[HSE12s] hexagonal Co3N (P6322): theoretical energy gap = 0.00 eV
[DD-RSH-CAM] orthorhombic Zn2PtO4 (Cmmm): theoretical energy gap = 4.45 eV
[PBEsol] Mg2ScPb (P4/mmm): theoretical energy gap = 0.00 eV
[HSE06] cubic Ag7Si (Fm-3m): theoretical energy gap = 0.00 eV
[HSE06] trigonal TiMoSi2C4 (P3m1), under an applied pressure of 16 GPa: theoretical energy gap = 0.00 eV
[HSE06+D3(BJ)] monoclinic TaOCl2Br (C2/m): theoretical energy gap = 3.83 eV
[TPSS] 2H-SiC (P63mc), started as wurtzite: theoretical energy gap = 2.37 eV; vs experiment: band gap 3.3 eV (2H, 298 K, indirect, approximate)
[r2SCAN-L] tetragonal MgGeAs2 (I-42d): theoretical energy gap = 1.00 eV
[DD-PBE0] Na2CdHfSe2Te2 (Fmm2): theoretical energy gap = 2.08 eV
[LDA] tetragonal In3SbAs2 (I-4m2): theoretical energy gap = 0.00 eV
[PBEsol] orthorhombic BaAg2SnTe4 (I222): theoretical energy gap = 0.00 eV
[WC] PtAgCu2 (P2/m): theoretical energy gap = 0.00 eV
[HSE06] trigonal Sc2InGaN4 (P3m1): theoretical energy gap = 2.46 eV
[rVV10] triclinic Cu2TeI2Br4 (P-1): theoretical energy gap = 0.93 eV
[PBEsol] CoCu2In2 (P3m1), at 4 GPa: theoretical energy gap = 0.00 eV
[r2SCAN] cubic ZnTe (F-43m), (111) biaxial strain, ε = +2.25%: theoretical energy gap = 1.50 eV; vs experiment: unstrained ZnTe (F-43m): band gap 2.26 eV (bulk)